{"formula": "Zr-O bond cleavage in Zr(OH)₃-OZr(OH)₃ by (COOH)2(aq), with Zr(OH)₃-OZr(OH)₃ as a model cluster for ZrO₂", "case": "1 M etchant, 3 more waters treated explicitly, bond from the metal to the incoming group forms first", "xc": "PBE0-D3(BJ)/SMD//B3LYP-D4", "remark": "this method missed its lab check; the metal has fewer neighbors than in many solids, so may react far more easily than its film; the metal may hold too few waters; ωB97M-V's barriers on metals are below measured ones; forms with a further bridge, which can be much lower, were left out", "largest free energy barrier at 25 °C measured from the reactants or any preceding on- or off-pathway minimum [kJ mol⁻¹]": 48.9, "log10 k (Eyring, per bond, k in s⁻¹, 25 °C, 1 M etchant)": 4.2}